Simulation summary

Q: What does PBEsol give for the zirconium cobalt silicide Zr2CoSi2 in C2/m (under uniaxial strain of +1.6% in the [010] direction, other dimensions fixed)?
A: The calculated band-gap energy is 0.00 eV.

Task: estimate the HSE06+D3(BJ) result for SiTeI in C2/m.
Answer: calculated band-gap energy 1.84 eV

Q: What does mBEEF give for the lead platinum oxide PbPtO4 in Cmmm?
A: The calculated band-gap energy is 0.00 eV.

Q: What does HSE06 give for HgAgLiSiSe3Te in P1?
A: The calculated band-gap energy is 1.33 eV.

Q: What does SOGGA give for TiTaMo2O6 in R3 (on the lattice of TiVMo2O6)?
A: The calculated band-gap energy is 0.00 eV.

Task: estimate the LDA result for the V-Mo-Cr compound V2MoCr in Fm-3m.
Answer: calculated band-gap energy 0.00 eV

Q: What does optPBE-vdW give for Zn2Cd4Se3STe2 in C2?
A: The calculated band-gap energy is 0.36 eV.

Q: What does HSE06 give for Ba4SeTe3 in Pmmm (external pressure of 3 GPa)?
A: The calculated band-gap energy is 2.19 eV.